Calculated properties

PBEsol gives Mn2RuAuSb2 (P-4m2) (+2% [110] uniaxial strain) a net magnetic moment μ of 1.18 μB/atom. TM gives CrMnSb2O8 (Cmmm) a net magnetic moment μ of 0.58 μB/atom. HSE12s gives Co3Au3Sn2 (Pm) (+2% uniaxial strain along [010]) a net magnetic moment μ of 0.00 μB/atom. HSE06 gives MnRh5Cu2 (I4/mmm) (biaxial ε∥ = -0.8%, (100) plane) a net magnetic moment μ of 0.40 μB/atom. r2SCAN gives ZrCo4Cu (F-43m) (spins parallel) a net magnetic moment μ of 0.94 μB/atom. r2SCAN gives MnCu4S5 (I-4) (biaxial ε∥ = +1%, (001) plane) (remark: doubtful: the smearing may have much effect on the result) a net magnetic moment μ of 0.11 μB/atom. r2SCAN gives Y2Mn3FeSi4 (P-4m2) a net magnetic moment μ of 0.89 μB/atom. PBEsol gives Mn3ZnSeTe3 (P3m1) (on the lattice of Cd3ZnSeTe3) a net magnetic moment μ of 1.87 μB/atom. PBEsol gives BaYMn4P4 (P4/mmm) a net magnetic moment μ of 0.52 μB/atom. vdW-DF-cx gives Fe2NiSn3 (Cmmm) a net magnetic moment μ of 0.49 μB/atom. rev-vdW-DF2+SOC predicts that MnFe3Te4 (P-42m) has a net magnetic moment μ of 0.04 μB/atom. HSE06 predicts that GdNbO4 (I4_1/a) ((001) biaxial strain, ε∥ = +2.4%, ε⊥ = 0) has a net magnetic moment μ of 1.17 μB/atom. DD-RSH-CAM gives SrReF6 (R-3m) a net magnetic moment μ of 0.38 μB/atom. r2SCAN gives Nb2MoIrO8 (Imm2) a net magnetic moment μ of 0.08 μB/atom. TASK gives SrCoF6 (R-3m) a net magnetic moment μ of 0.62 μB/atom. PBEsol predicts that Fe4IrCd5 (P4/mmm) has a net magnetic moment μ of 0.98 μB/atom. vdW-DF predicts that BaIrF6 (R-3m) has a net magnetic moment μ of 0.12 μB/atom. PBEsol gives CoPdNi4 (C2/m) (+3% uniaxial strain along [100]) a net magnetic moment μ of 0.78 μB/atom. r2SCAN predicts that MnAu3Al (P2_1/m) has a net magnetic moment μ of 0.84 μB/atom. PBEsol predicts that RhNi3 (Pmmn) has a net magnetic moment μ of 0.74 μB/atom. LDA gives Mn3Cu2Cd3 (Immm) a net magnetic moment μ of 1.38 μB/atom. HSE06 predicts that Na2IrF6 (P-31m) ((0001) biaxial strain, ε∥ = +1%, ε⊥ = 0) has a net magnetic moment μ of 0.11 μB/atom. M11 predicts that MnS6F2 (C2/m) has a net magnetic moment μ of 0.56 μB/atom. LDA gives Mn2Ni3Au3 (Pmmm) a net magnetic moment μ of 1.14 μB/atom. PBEsol+SOC predicts that VSb3Te8 (R-3m) has a net magnetic moment μ of 0.11 μB/atom. optB86b-vdW gives CsCuCoS2 (I-4m2) (+4.5% uniaxial strain along [001]) a net magnetic moment μ of 0.53 μB/atom. r2SCAN gives V3Mn5Co3Zn (P3m1) (in the Nb3Mn5Co3Zn lattice) (remark: doubtful: the cells may be in different spin or electronic states, so their differences needn't come from the stated change) a net magnetic moment μ of 0.48 μB/atom. PBEsol predicts that NaCl-type NpS has a net magnetic moment μ of 1.87 μB/atom. LDA predicts that TiV2MoO6 (R3) has a net magnetic moment μ of 0.20 μB/atom. r2SCAN predicts that Gd3NbO7 (C222_1) (5 GPa) has a net magnetic moment μ of 1.91 μB/atom. PBEsol predicts that PtCo4Ni3 (Pmm2) (biaxial ε∥ = +2%, (010) plane) has a net magnetic moment μ of 1.13 μB/atom. r2SCAN predicts that CoNi7 (P-6m2) has a net magnetic moment μ of 0.88 μB/atom.